First-principles data

When the (10-10) surface of LaNiZn (P-62m) (18.5 Å film) is calculated with MACE-MPA-0 (machine-learned potential), the surface energy per unit area is 1.04 J m⁻².

When a neutral vacant scandium site in scandium yttrium aluminum nitride ScY2AlN4 (P-42m, No. 111) (32-atom simulation cell) is calculated with GGA-PBE, the cell spin magnetic moment is 2.958 Bohr magnetons and the largest local spin magnetic moment μ_spin is 0.576 Bohr magnetons.

We ran GGA-PBEsol on the (110) surface of Heusler MnNi2Sb (Fm-3m) (8.4 Å film) and found that its average distance from each atom to its closest neighbor is 2.497 angstrom, its film thickness measured between the outermost atomic centers is 7.188 angstrom and its minimum atomic pair distance r_min is 2.451 angstrom.

When the hafnium zirconium tin oxide Hf2ZrSnO8 (I-42m, No. 121) is calculated with SevenNet-l3i5 (machine-learned potential), the ΔHf is -2.96 eV per atom.